At the mTASK level, ordered KNa0.5Li0.5Te [P-4m2, no. 115] (remark: doubtful) shows a direction-averaged hole mass mh (harmonic mean) of 1.159 mₑ.

According to r²SCAN, Sr3PbTe4 [P4/mmm] has a direction-averaged hole mass mh (harmonic mean) of 0.239 mₑ.

According to r²SCAN, Cs2AuH [R-3m] has a direction-averaged hole mass mh (harmonic mean) of 0.707 mₑ.

At the mTASK level, MgTl2Se4 [R-3m, no. 166] shows a direction-averaged hole mass mh (harmonic mean) of 1.885 mₑ.

At the TASK level, RbSnP [P3m1] shows a direction-averaged hole mass mh (harmonic mean) of 0.659 mₑ.

According to r²SCAN, GaGeO3 [P-31m, no. 162] has a direction-averaged hole mass mh (harmonic mean) of 0.865 mₑ.

According to rVV10, RhAlBr6 [C2, no. 5] has a direction-averaged hole mass mh (harmonic mean) of 1.945 mₑ, a G_Hill of 12.30 GPa, a VRH-averaged elastic modulus E of 31.34 GPa and a νH of 0.275.

At the rVV10 level, XeCl2 [I4/mmm, no. 139] (remark: doubtful) shows a direction-averaged hole mass mh (harmonic mean) of 7.626 mₑ.

At the TASK level, HfSn2GeO8 [Cmmm, no. 65] shows a direction-averaged hole mass mh (harmonic mean) of 1.691 mₑ.

According to mTASK, LaLuTa2O8 [C2] has a direction-averaged hole mass mh (harmonic mean) of 1.840 mₑ.

According to MS1, NaAg3SnSe4 [P-43m] has a direction-averaged hole mass mh (harmonic mean) of 0.454 mₑ.

According to GGA-PBEsol, Rb5LiO6 [Imm2, no. 44] (remark: doubtful) has a direction-averaged hole mass mh (harmonic mean) of 4.011 mₑ.

According to r²SCAN, CaYLiS3 [C2/m, no. 12] (remark: doubtful) has a direction-averaged hole mass mh (harmonic mean) of 0.715 mₑ.

According to GLLB-SC, BeZnTe2 [Cm, no. 8] has a direction-averaged hole mass mh (harmonic mean) of 0.299 mₑ.

According to GGA-PBEsol, ordered Mg0.75Zn0.25Se0.75Te0.25 [Pm, no. 6] has a direction-averaged hole mass mh (harmonic mean) of 0.370 mₑ, a G_Hill of 15.53 GPa, a VRH-averaged elastic modulus E of 42.01 GPa, a νH of 0.353 and an isotropic aggregate VP of 4.183 km s⁻¹.

According to r²SCAN, Ag2CdI4 [P-42m, no. 111] has a direction-averaged hole mass mh (harmonic mean) of 0.653 mₑ.

According to r2SCAN+D4, B3GaN4 [P3m1] has a direction-averaged hole mass mh (harmonic mean) of 0.899 mₑ.

At the r²SCAN level, Ba4Tl3InBi4 [Cm] shows a direction-averaged hole mass mh (harmonic mean) of 0.432 mₑ.

According to r²SCAN, SrCuYS3 [Cmcm] has a direction-averaged hole mass mh (harmonic mean) of 0.704 mₑ.

At the r2SCAN+D3(BJ) level, ordered SrSb0.5As2.5 [Cm, no. 8] (remark: doubtful) shows a direction-averaged hole mass mh (harmonic mean) of 0.435 mₑ.

At the GGA-PBEsol level, MgZn5S2Se4 [Cm, no. 8] shows a direction-averaged hole mass mh (harmonic mean) of 0.331 mₑ, a G_Hill of 26.35 GPa, a VRH-averaged elastic modulus E of 69.68 GPa, a νH of 0.322 and an isotropic aggregate VP of 4.659 km s⁻¹.

According to optPBE-vdW, ordered Pb2SnSe0.5S0.5Te2 [C2, no. 5] (remark: doubtful) has a direction-averaged hole mass mh (harmonic mean) of 0.110 mₑ.

At the WC level, MgZn5Se6 [Cm, no. 8] shows a direction-averaged hole mass mh (harmonic mean) of 0.277 mₑ and a ΔH_mix relative to MgSe (R3m) and ZnSe (R3m) of 6.204 meV atom⁻¹.

At the TASK level, YAuOS [Cmme, no. 67] (remark: doubtful) shows a direction-averaged hole mass mh (harmonic mean) of 0.348 mₑ.